We ran HSE06 hybrid DFT on RbCs$_{2}$Bi in Fm-3m, #225 and found that its density ρ is 4.572 g/cm³, its mean NN distance is 4.043 Å, its a-axis length is 9.337 Å and its mean distance between the cesium site and the 8 closest atoms is 4.043 Å. We ran DFT (PBEsol) on W$_{2}$Al$_{2}$S$_{3}$O$_{5}$ in P1, #1 and found that its density ρ is 6.333 g/cm³, its mean NN distance is 1.967 Å, its a-axis length is 4.934 Å, its b is 5.854 Å, its cell length c is 6.023 Å and its average distance from O to its 3 nearest neighbors is 2.016 Å. We ran r2SCAN meta-GGA on Pd$_{2}$Mg$_{3}$ in P-3m1, #164 and found that its density ρ is 5.086 g/cm³, its mean NN distance is 2.685 Å, its a-axis length is 4.469 Å, its cell length c is 5.395 Å and its average distance from the Mg site to the atoms in its nearest-neighbour shell is 2.902 Å. When Ta5Ru in Cmmm is calculated with r2SCAN meta-GGA, the density ρ is 16.25 g/cm³, the mean NN distance is 2.774 Å, the a-axis length is 4.649 Å, the b is 13.75 Å, the cell length c is 3.215 Å and the average distance from the Ta site to the atoms in its nearest-neighbour shell is 2.983 Å. We ran r2SCAN meta-GGA on TaPdRhAl in I4/mmm and found that its density ρ is 11.81 g/cm³, its mean NN distance is 2.632 Å, its a-axis length is 4.047 Å, its cell length c is 14.32 Å, its average distance from Rh to its 13 nearest neighbors is 2.790 Å and its average distance from Pd to its 13 nearest neighbors is 2.792 Å. When InAl$_{3}$PSb$_{3}$ in R3m, #160 is calculated with r2SCAN meta-GGA, the density ρ is 4.317 g/cm³, the mean NN distance is 2.579 Å, the a-axis length is 4.322 Å, the cell length c is 42.22 Å and the mean distance between the indium site and the 4 closest atoms is 2.673 Å. We ran r2SCAN meta-GGA on CaAu2SiSTe3 in Cm and found that its density ρ is 6.359 g/cm³, its mean NN distance is 2.455 Å, its a-axis length is 9.633 Å, its b is 8.861 Å, its cell length c is 7.055 Å and its β angle of the conventional unit cell is 130.5 degrees. We ran r2SCAN meta-GGA on Hf$_{3}$Zr$_{5}$S$_{4}$ in Cm, #8 and found that its density ρ is 7.775 g/cm³, its mean NN distance is 2.586 Å, its a-axis length is 12.09 Å, its b is 6.973 Å, its cell length c is 5.676 Å and its β angle of the conventional unit cell is 90.04 degrees. When KCuGaBO4 in I-4 is calculated with r2SCAN meta-GGA, the density ρ is 4.769 g/cm³, the mean NN distance is 1.759 Å, the a-axis length is 5.019 Å, the cell length c is 6.834 Å and the mean distance between the potassium site and the 4 closest atoms is 2.516 Å. When Mg$_{3}$CdAs$_{8}$ in C222, #21 is calculated with r2SCAN meta-GGA, the density ρ is 4.438 g/cm³, the mean NN distance is 2.527 Å, the a-axis length is 11.22 Å, the b is 11.31 Å, the cell length c is 4.627 Å and the average distance from Cd to its 4 nearest neighbors is 2.712 Å. We ran DFT (PBEsol) on CdPb$_{5}$Se$_{3}$Te$_{3}$ in P3m1, #156 and found that its density ρ is 6.690 g/cm³, its mean NN distance is 2.985 Å, its a-axis length is 5.232 Å, its cell length c is 18.51 Å and its mean distance between the lead site and the 4 closest atoms is 3.039 Å. When VCo$_{2}$ in Immm, #71 is calculated with DFT (PBEsol), the density ρ is 8.583 g/cm³, the mean NN distance is 2.465 Å, the a-axis length is 2.495 Å, the b is 3.466 Å, the cell length c is 7.554 Å and the mean distance between the vanadium site and the 12 closest atoms is 2.493 Å. When In$_{3}$AsN$_{2}$ in Cmc2$_{1}$, #36 is calculated with r2SCAN meta-GGA, the density ρ is 6.530 g/cm³, the mean NN distance is 2.253 Å, the a-axis length is 11.39 Å, the b is 6.529 Å, the cell length c is 6.119 Å and the average distance from N to its 4 nearest neighbors is 2.183 Å. We ran r2SCAN meta-GGA on SrZrF$_{6}$ in Cmme, #67 and found that its density ρ is 4.414 g/cm³, its mean NN distance is 2.134 Å, its a-axis length is 7.549 Å, its b is 10.95 Å, its cell length c is 5.333 Å and its mean distance between the strontium site and the 10 closest atoms is 2.642 Å. When CaMgAgY in F-43m, #216 (uniaxial strain ε = +2.4% along [110]) is calculated with r2SCAN meta-GGA, the density ρ is 4.078 g/cm³, the mean NN distance is 3.226 Å, the shortest Ag–neighbor distance in the first coordination shell is 3.220 Å, the longest Ag bond length in the first coordination shell is 3.295 Å and the average lateral strain is -0.621 %. We ran r2SCAN meta-GGA on Sc$_{2}$Co$_{4}$BCSi$_{2}$ in Amm2, #38 and found that its density ρ is 5.937 g/cm³, its mean NN distance is 2.183 Å, its a-axis length is 5.066 Å, its b is 5.063 Å, its cell length c is 8.824 Å and its average distance from B to its 5 nearest neighbors is 2.079 Å. We ran HSE06 hybrid DFT on NaLi$_{2}$SeCl in I4mm, #107 and found that its density ρ is 2.152 g/cm³, its mean NN distance is 2.552 Å, its a-axis length is 4.074 Å, its cell length c is 14.07 Å and its mean distance between the sodium site and the 20 closest atoms is 3.876 Å. When MgAu$_{2}$AgAl$_{2}$ in P-3m1, #164 is calculated with r2SCAN meta-GGA, the density ρ is 9.564 g/cm³, the mean NN distance is 2.699 Å, the a-axis length is 4.504 Å, the cell length c is 5.734 Å and the mean distance between the magnesium site and the 14 closest atoms is 2.979 Å. When CuCoP in F-43m, #216 is calculated with r2SCAN meta-GGA, the density ρ is 6.999 g/cm³, the mean NN distance is 2.278 Å, the a-axis length is 5.261 Å and the mean distance between the copper site and the 4 closest atoms is 2.278 Å. When RaAl$_{2}$H$_{6}$ in R3m, #160 is calculated with r2SCAN meta-GGA, the density ρ is 2.886 g/cm³, the mean NN distance is 1.808 Å, the a-axis length is 5.484 Å, the cell length c is 18.96 Å and the mean distance between the aluminum site and the 3 closest atoms is 1.625 Å. When MgCd$_{3}$S$_{2}$Te$_{2}$ in P3m1, #156 is calculated with r2SCAN meta-GGA, the density ρ is 4.774 g/cm³, the mean NN distance is 2.590 Å, the a-axis length is 4.377 Å, the cell length c is 14.27 Å and the mean distance between the magnesium site and the 4 closest atoms is 2.666 Å. When YNbO$_{4}$ in P2$_{1}$/c, #14 is calculated with r2SCAN meta-GGA, the density ρ is 5.187 g/cm³, the mean NN distance is 2.010 Å, the a-axis length is 5.835 Å, the b is 4.971 Å, the cell length c is 5.787 Å and the β angle of the conventional unit cell is 110.3 degrees. In the lab, YNbO4 (β-fergusonite, C2/c) shows a density of 5.57 g/cm³ (calculated from cell). When La2RhC in Immm is calculated with DFT (PBEsol), the density ρ is 6.434 g/cm³, the mean NN distance is 2.245 Å, the a-axis length is 3.764 Å, the b is 3.885 Å, the cell length c is 13.86 Å and the mean distance between the rhodium site and the 2 closest atoms is 1.942 Å. When PdAl$_{2}$ in Fm-3m, #225 (+2.4% biaxial strain parallel to (001)) is calculated with r2SCAN meta-GGA, the density ρ is 5.075 g/cm³, the mean NN distance is 2.575 Å, the shortest Pd–neighbor distance in the first coordination shell is 2.575 Å, the longest Pd bond length in the first coordination shell is 2.575 Å and the lattice strain Δd/d$_{0}$ of the (001) planes is -2.645 %. When LaYRu$_{2}$Co$_{2}$B$_{4}$ in C222, #21 is calculated with r2SCAN meta-GGA, the density ρ is 7.053 g/cm³, the mean NN distance is 2.255 Å, the a-axis length is 5.331 Å, the b is 9.784 Å, the cell length c is 5.335 Å and the average distance from La to its 18 nearest neighbors is 3.126 Å. When V6InSb in Pm-3 is calculated with r2SCAN meta-GGA, the density ρ is 7.531 g/cm³, the mean NN distance is 2.499 Å, the a-axis length is 4.926 Å and the mean distance between the indium site and the 12 closest atoms is 2.765 Å. We ran r2SCAN meta-GGA on Sn$_{3}$SSe$_{2}$ in C2/m, #12 and found that its density ρ is 5.738 g/cm³, its mean NN distance is 2.948 Å, its a-axis length is 21.88 Å, its b is 4.208 Å, its cell length c is 7.274 Å and its β angle of the conventional unit cell is 109.3 degrees. When MgZnGe2As4 in I-4 is calculated with HSE06 hybrid DFT, the density ρ is 4.670 g/cm³, the mean NN distance is 2.464 Å, the a-axis length is 5.819 Å, the cell length c is 11.23 Å, the average distance from Mg to its 4 nearest neighbors is 2.585 Å and the average distance from Zn to its 4 nearest neighbors is 2.498 Å. When CrB$_{3}$ in R-3m, #166 is calculated with r2SCAN meta-GGA, the density ρ is 4.449 g/cm³, the mean NN distance is 1.825 Å, the a-axis length is 5.120 Å, the cell length c is 8.327 Å and the mean distance between the chromium site and the 12 closest atoms is 2.200 Å. When KBiSn$_{2}$O$_{6}$ in P4mm, #99 is calculated with r2SCAN meta-GGA, the density ρ is 7.058 g/cm³, the mean NN distance is 2.141 Å, the a-axis length is 5.812 Å, the cell length c is 4.050 Å and the mean distance between the tin site and the 5 closest atoms is 2.051 Å. We ran r2SCAN meta-GGA on InN in F-43m (+2% uniaxial strain along [110]) and found that its density ρ is 6.783 g/cm³, its mean NN distance is 2.169 Å, its shortest N–neighbor distance in the first coordination shell is 2.169 Å, its longest N bond length in the first coordination shell is 2.175 Å and its average lateral strain is -0.655 %. When unstrained InN (cubic, F-43m) is measured, the density is 6.97 g/cm³ (X-ray). When Cu2NiPt in P4/mmm is calculated with r2SCAN meta-GGA, the density ρ is 12.92 g/cm³, the mean NN distance is 2.571 Å, the a-axis length is 3.637 Å, the cell length c is 3.702 Å and the mean distance between the platinum site and the 12 closest atoms is 2.587 Å.